crystal	case	functional	remark	result
Si(100)-(2×1), with one F on each dimer atom	etch step F2(g) → F (on a further Si) + F (on the site's own Si), with the surface's Si-Si (the named bond) parted (the first reaction of F2 near the Si-Si back bond of (*O)(*Si)(*SiF)SiF; O inserted in one of its back bonds), 1.18 nm² cell	HSE06-D3(BJ)//r2SCAN+rVV10	not checked against measurements	adsorption energy E$_{ads}$ before reaction (negative = exothermic) -0.03 eV; E(product) − E(separated reactants) -6.05 eV
amorphous SiO2 with 4.1 F per nm²	etch step (*O)SiF3 + NF3(g) → *ONF2 + SiF4(g) (NF3 breaking the last Si-O back bond; once the site has reacted with 2 HF), at the Si that starts bonded to F at 1.56, F at 1.57, F at 1.57 and O at 1.60 Å, whose 1.60 Å bond breaks, 1.45 nm² cell	HSE06-D3(BJ)//r2SCAN+rVV10	not checked against measurements; one patch of a glass that a learned potential made; one site of one small amorphous model; the surface is metastable, as it has a lower form	adsorption energy E$_{ads}$ before reaction (negative = exothermic) -0.12 eV; ΔE (separated reactants → separated products) -0.23 eV
otherwise Cl-covered Ge(001)-2×1	reaction SnCl2(g) → SnCl2* (addition to dangling bonds; the Sn atom bridges the two sites) at the two atoms of one dimer (bare Ge and bare Ge), 2.56 nm² cell	HSE06-D3(BJ)//r2SCAN+rVV10 with a ωB97M-V cluster correction	not checked against measurements; one of the step's bonds has already formed	E$_{ads}$ before reaction (negative = bound) -0.90 eV